First-principles data

compound; method; remark; barrier to interstitial diffusion of O along [1-210] [eV]; barrier to interstitial diffusion of O along [10-1-4] [eV]
diffusion of O along the (20-21)[1-210] symmetric tilt GB in hcp Ru; RPBE; the same calculation in r2SCAN missed its lab check; 0.89; 1.94